Calculated properties

[DFT-HSE06] RbMo(SO4)2 [P-3]: calculated E_gap = 4.0 eV
[DFT-HSE06] SeS₂ [C2, monoclinic]: calculated E_gap = 2.3 eV
[DFT-HSE06] Bi₂CdO₂Se₂ [P4₂/nmc, tetragonal]: calculated E_gap = 1.8 eV
[GW (G0W0@r2SCAN)] B1 BaO: calculated E_gap = 3.8 eV [experimental value: band gap 4.2 eV (single crystal)]
[DFT-HSE06] ordered CsI₀.₂₅Cl₀.₇₅ [Cmmm, orthorhombic]: calculated E_gap = 5.3 eV
[DFT-HSE06] YMo16O44 [P1]: calculated E_gap = 0.9 eV
[DFT-HSE06] Cu₂C₅NH₄SBr [Pc, monoclinic]: calculated E_gap = 2.6 eV
[DFT-HSE06] K₃NpSi₂O₈ [C2/m, monoclinic]: calculated E_gap = 3.1 eV